[rev-vdW-DF2] CH3CHCHC_ads on platinum (111): closest C(ads)–Pt(surf) contact = 1.97 Å, longest C-C bond length in the adsorbate = 1.51 Å, longest intra-adsorbate C-H bond length = 1.11 Å